DFT results

formula; symmetry; system; method; remark; result
RbCo2Se2; I4/mmm; -; PBEsol; -; "lattice parameter a 3.817 Å; c lattice constant 13.59 Å; ρ 6.060 g/cc; mean nearest-neighbour distance 2.532 Å; smallest interatomic separation 2.311 Å"
BaSrZn2Sn2; P-3m1; (11-20) surface, 9.2 Å film; r2SCAN+SOC; doubtful: the cells may differ in a second way, such as a distortion that only some of them made, so their differences needn't come from the stated change; E_vac − E_VBM 3.20 eV
YbVO4; I41/amd; (110) surface, 4.9 Å film; PBEsol; -; "mean nearest-neighbour distance 1.787 Å; separation of the film's two opposite outermost atomic planes 4.504 Å; smallest interatomic separation 1.684 Å"
Nb₃Se₂; -; neutral v_Se in a sheet, supercell size: 45 atoms, chemical potential limit: Nb-rich; LDA; doubtful: it includes the strain energy of another functional's geometry; E_f 1.37 eV
Cr₂V₃W₆; C2/m, monoclinic; -; PBEsol; -; "electronic DOS in a window of about ±0.4 eV centered on the Fermi energy 0.550 states/eV per atom; shear modulus (VRH average) 121.0 GPa; Young's modulus (Voigt–Reuss–Hill average) 317.3 GPa; Poisson's ratio (Hill) 0.311; polycrystalline longitudinal sound velocity 5.521 km/s; transverse sound velocity v_t of the polycrystalline aggregate 2.892 km/s"
Ge₃Rh₅; -; slab model of the (100) surface, t ≈ 14 Å, outermost Rh atoms replaced with Au; optPBE-vdW; -; electronic DOS in a window of about ±0.2 eV centered on the Fermi energy 0.531 states/eV per atom
Al4P3As; Pmm2; neutral As vacancy, 32-atom cell, from the pure elements; SevenNet-l3i5 (machine-learned potential); -; E_f 3.70 eV
RhCo8; I4/mmm; (100) surface, 3.7 Å film; PBEsol; -; magnetic moment 1.69 μB per atom
CdI2-type hafnium(IV) sulfide; -; 2D sheet, 2L; r2SCAN+D3(BJ); -; CBM effective mass 0.46 m₀
Ag₄Sn₃Sr₂Zn; C222, orthorhombic; Eu_Sr, substitution level 1/6; EV93; -; "electronic DOS in a window of about ±0.4 eV centered on the Fermi energy 0.618 states/eV per atom; DOS spin polarization near E_F 29.06 %; net magnetic moment of the simulation cell (spin only) 7.469 Bohr magnetons; maximum spin magnetic moment on a single atom 6.570 Bohr magnetons"
H₄La₂Po; R-3m, rhombohedral; neutral Cuᵢ, 49 atoms per supercell; r2SCAN; -; largest host-atom relaxation distance 0.204 Å
Cl₆K₂NaSb; R3, rhombohedral; Cs_K (site 2 of 2), substitution level 1/8; r2SCAN; -; substitutional energy -0.22 eV
AlLa₅Pd₂; Fmmm, orthorhombic; In_Al, substitution level 1/4; rev-vdW-DF2; -; electronic DOS in a window of about ±0.4 eV centered on the Fermi energy 1.191 states/eV per atom
CoCrFeGa(110) surface; F-43m, cubic; 6.0 Å slab; vdW-DF; doubtful; "electronic DOS in a window of about ±0.2 eV centered on the Fermi energy 1.129 states/eV per atom; DOS spin polarization near E_F 15.68 %; maximum spin magnetic moment on a single atom 1.567 Bohr magnetons"
Al₃C₃Hf₄Ta₂; C2/c, monoclinic; neutral v_Al (8-fold site), 24 atoms per supercell; r2SCAN; -; electronic DOS in a window of about ±0.4 eV centered on the Fermi energy 0.436 states/eV per atom
AgAlZr; P-62m, hexagonal; -; PBEsol; without LO-TO splitting; highest phonon wavenumber at q = 0 (without LO–TO splitting) 320 cm^-1
PPd₅Zn; P4/mmm, tetragonal; As_P, substitution level 1/4; AM05; doubtful: it includes the strain energy of another functional's geometry; substitutional energy 0.79 eV
TiCo2P2; P-3m1; (11-20) surface, 3.6 Å film; LDA; doubtful: it includes the strain energy of another functional's geometry; surface energy per unit area 2.51 J m-2
Mo3WPt4; Fmm2; -; vdW-DF2; -; ΔH_f -0.24 eV per atom
In9GaPb2; Pmmm; -; PET-OMAD-S (machine-learned potential); doubtful: it relaxed to a cell whose proportions differ from the given one's by over 8%; mean atomic volume 25.9 A^3/atom
Ag₂Al₂Co; R3m, rhombohedral; -; PBEsol; -; mean atomic volume 14.8 A^3/atom
HfTi3C2N2; C2/m; -; HSE06; -; calculated E_gap 0.00 eV
AsS₃Sb; Pnma, orthorhombic; Cl_S (2-fold site), substitution level 1/24; HSE06+D3(BJ); doubtful; substitutional energy 0.31 eV
Zn2CdHg2Se2Te3; Cm; -; Stillinger-Weber (force field); -; "shear modulus (VRH average) 21.04 GPa; Young's modulus (Voigt–Reuss–Hill average) 55.69 GPa; frequency of the highest optical mode at Γ in the computed cell 291.8 cm^-1; mixing enthalpy with respect to Cm Cd₃Hg₂Se₂Te₃ and Cm Zn₃Hg₂Se₂Te₃ 1.715 meV/atom; Poisson's ratio (Hill) 0.323; polycrystalline longitudinal sound velocity 3.459 km/s"